First-principles data

Calculations on antiperovskite La3InC (wavelength: 555, thickness: 200) with DFT (PBEsol) yield a minimum plasma energy over polarizations of 2.85 eV, a middle principal plasma frequency normalised by the highest of 1, an optical reflectance for 555 nm light of 53 %, a quasi-static Q_LSPR (−ε1/ε2) at 555 nm of 0.16, a lightness L* of 78.3 and a colour coordinate a* of -2.
With DFT (PBEsol), we obtain for YCo2Ge2 in I4/mmm (wavelength: 633, thickness: 10) a minimum plasma energy over polarizations of 3.17 eV, a middle principal plasma frequency normalised by the highest of 0.66, a transparency bandwidth above the lowest plasmon energy of 0.00 eV, an optical reflectance for 633 nm light of 44 %, a quasi-static Q_LSPR (−ε1/ε2) at 633 nm of 0.00 and a lightness L* of 71.
With DFT (r2SCAN), we obtain for TaS in P-6m2 a minimum plasma energy over polarizations of 6.27 eV, a middle principal plasma frequency normalised by the highest of 0.78, a planar-surface αs of 39 %, a visible light transmittance of a film 10 nm thick of 52 %, a quasi-static Q_LSPR (−ε1/ε2) at 633 nm of 0.24 and an optical reflectance for 633 nm light of 40 %.
Calculations on TaSe5 in Cmcm with r2SCAN+D4 yield a minimum plasma energy over polarizations of 0.61 eV, a middle principal plasma frequency normalised by the highest of 0.86, a planar-surface αs of 56 %, a quasi-static Q_LSPR (−ε1/ε2) at 633 nm of 0.00, an optical reflectance for 633 nm light of 43 % and an absolute reflectance anisotropy between polarizations at 633 nm of 32 points.
With DFT (r2SCAN), we obtain for LaGeBi in Cmcm (wavelength: 633, thickness: 10) a minimum plasma energy over polarizations of 1.82 eV, a middle principal plasma frequency normalised by the highest of 0.87, an optical reflectance for 633 nm light of 51 %, a quasi-static Q_LSPR (−ε1/ε2) at 633 nm of 0.00, a lightness L* of 75 and a colour coordinate a* of 3.
Calculations on Ba3Nb4O12 in Im-3m with DFT (r2SCAN) yield a minimum plasma energy over polarizations of 3.59 eV, a middle principal plasma frequency normalised by the highest of 1, a planar-surface αs of 55 %, a visible light transmittance of a film 10 nm thick of 98 %, a quasi-static Q_LSPR (−ε1/ε2) at 633 nm of 0.00 and an optical reflectance for 633 nm light of 0.00 %.
Calculations on D022 HfAl3 (wavelength: 633, thickness: 10) with DFT (r2SCAN) yield a minimum plasma energy over polarizations of 4.74 eV, a middle principal plasma frequency normalised by the highest of 1, an optical reflectance for 633 nm light of 48 %, a quasi-static Q_LSPR (−ε1/ε2) at 633 nm of 0.00, a lightness L* of 78 and a colour coordinate a* of -3.
With DFT (r2SCAN), we obtain for Th2IrBr2 in R-3m a minimum plasma energy over polarizations of 0.43 eV, a middle principal plasma frequency normalised by the highest of 1, a planar-surface αs of 67 %, a visible light transmittance of a film 10 nm thick of 64 %, a quasi-static Q_LSPR (−ε1/ε2) at 633 nm of 0.00 and an optical reflectance for 633 nm light of 22 %.
With DFT (PBEsol), we obtain for HoNiCu4 in P-6m2 (wavelength: 555, thickness: 200) a minimum plasma energy over polarizations of 3.99 eV, a middle principal plasma frequency normalised by the highest of 0.69, an optical reflectance for 555 nm light of 63 %, a quasi-static Q_LSPR (−ε1/ε2) at 555 nm of 0.49, a lightness L* of 83 and a colour coordinate a* of -4.
With DFT (r2SCAN), we obtain for Nd2IrAg in P21/m (wavelength: 300, thickness: 10) a minimum plasma energy over polarizations of 3.39 eV, a middle principal plasma frequency normalised by the highest of 0.92, an optical reflectance for 300 nm light of 48 %, a quasi-static Q_LSPR (−ε1/ε2) at 300 nm of 0.311, a lightness L* of 76 and a colour coordinate a* of -1.
With DFT (PBEsol), we obtain for Ca4InO5 in I4/m (wavelength: 633, thickness: 10) a minimum plasma energy over polarizations of 0.63 eV, a middle principal plasma frequency normalised by the highest of 0.17, a transparency bandwidth above the lowest plasmon energy of 1.66 eV, an optical reflectance for 633 nm light of 11 %, a quasi-static Q_LSPR (−ε1/ε2) at 633 nm of 0.00 and a lightness L* of 43.
Calculations on KB6 in Pm-3m with DFT (r2SCAN) yield a minimum plasma energy over polarizations of 4.56 eV, a middle principal plasma frequency normalised by the highest of 1, a planar-surface αs of 42 %, a visible light transmittance of a film 10 nm thick of 96 %, a quasi-static Q_LSPR (−ε1/ε2) at 800 nm of 4.13 and an optical reflectance for 800 nm light of 85 %.
Calculations on IrWO6 in P2_1/c with DFT (r2SCAN) yield a minimum plasma energy over polarizations of 0.14 eV, a middle principal plasma frequency normalised by the highest of 0.97, a planar-surface αs of 58 %, a visible light transmittance of a film 10 nm thick of 53 %, a quasi-static Q_LSPR (−ε1/ε2) at 633 nm of 0.00 and an optical reflectance for 633 nm light of 23 %.
With r2SCAN+rVV10, we obtain for Ta5W3 in P4/mmm (wavelength: 1800, thickness: 10) a minimum plasma energy over polarizations of 5.65 eV, a middle principal plasma frequency normalised by the highest of 1, an optical reflectance for 1800 nm light of 90 %, a quasi-static Q_LSPR (−ε1/ε2) at 1800 nm of 1.50, a lightness L* of 77 and a colour coordinate a* of -1.
Calculations on Cr5B3 in I4/mcm (wavelength: 430, thickness: 10) with DFT (r2SCAN) yield a minimum plasma energy over polarizations of 4.40 eV, a middle principal plasma frequency normalised by the highest of 0.90, an optical reflectance for 430 nm light of 53 %, a quasi-static Q_LSPR (−ε1/ε2) at 430 nm of 0.00, a lightness L* of 77 and a colour coordinate a* of 1.
With DFT (r2SCAN), we obtain for CaScBi in P4/nmm (wavelength: 633, thickness: 10) a minimum plasma energy over polarizations of 0.16 eV, a middle principal plasma frequency normalised by the highest of 1, an optical reflectance for 633 nm light of 36 %, a quasi-static Q_LSPR (−ε1/ε2) at 633 nm of 0.00, a lightness L* of 64 and a colour coordinate a* of 5.
With DFT (r2SCAN), we obtain for Sr5Hg2 in C2/c a minimum plasma energy over polarizations of 1.54 eV, a middle principal plasma frequency normalised by the highest of 0.99, a planar-surface αs of 41 %, a visible light transmittance of a film 200 nm thick of 0.00 %, a quasi-static Q_LSPR (−ε1/ε2) at 555 nm of 0.62 and an optical reflectance for 555 nm light of 55 %.
With DFT (r2SCAN), we obtain for CdAl5O8 in F-43m a minimum plasma energy over polarizations of 3.01 eV, a middle principal plasma frequency normalised by the highest of 1, a planar-surface αs of 62 %, a visible light transmittance of a film 10 nm thick of 94 %, a quasi-static Q_LSPR (−ε1/ε2) at 633 nm of 0.00 and an optical reflectance for 633 nm light of 1 %.
With DFT (r2SCAN), we obtain for ZnSc4N3 in P6_3/mmc a minimum plasma energy over polarizations of 1.25 eV, a middle principal plasma frequency normalised by the highest of 1, a planar-surface αs of 52 %, a visible light transmittance of a film 10 nm thick of 63 %, a quasi-static Q_LSPR (−ε1/ε2) at 633 nm of 0.07 and an optical reflectance for 633 nm light of 25 %.
With DFT (r2SCAN), we obtain for TiOF in P4/mmm (wavelength: 633, thickness: 10) a minimum plasma energy over polarizations of 3.62 eV, a middle principal plasma frequency normalised by the highest of 1, a transparency bandwidth above the lowest plasmon energy of 2.10 eV, an optical reflectance for 633 nm light of 71 %, a quasi-static Q_LSPR (−ε1/ε2) at 633 nm of 6.53 and a lightness L* of 79.
With DFT (PBEsol), we obtain for NiAs-type ScTe (wavelength: 555, thickness: 200) a minimum plasma energy over polarizations of 2.94 eV, a middle principal plasma frequency normalised by the highest of 0.79, an optical reflectance for 555 nm light of 29 %, a quasi-static Q_LSPR (−ε1/ε2) at 555 nm of 0.00, a lightness L* of 61.1 and a colour coordinate a* of 5.
Calculations on HfNi12Zn3 in Im-3m (wavelength: 633, thickness: 10) with DFT (PBEsol) yield a minimum plasma energy over polarizations of 3.78 eV, a middle principal plasma frequency normalised by the highest of 1, an optical reflectance for 633 nm light of 65 %, a quasi-static Q_LSPR (−ε1/ε2) at 633 nm of 0.30, a lightness L* of 84 and a colour coordinate a* of 0.00.
Calculations on TaO in Pm-3m (wavelength: 633, thickness: 10) with DFT (r2SCAN) yield a minimum plasma energy over polarizations of 5.37 eV, a middle principal plasma frequency normalised by the highest of 1, an optical reflectance for 633 nm light of 51 %, a quasi-static Q_LSPR (−ε1/ε2) at 633 nm of 0.00, a lightness L* of 75 and a colour coordinate a* of 6.
With DFT (r2SCAN), we obtain for Mg2IrAl in P63/mmc a minimum plasma energy over polarizations of 4.18 eV, a middle principal plasma frequency normalised by the highest of 1, a planar-surface αs of 41 %, a visible light transmittance of a film 10 nm thick of 30 %, a quasi-static Q_LSPR (−ε1/ε2) at 633 nm of 0.00 and an optical reflectance for 633 nm light of 40 %.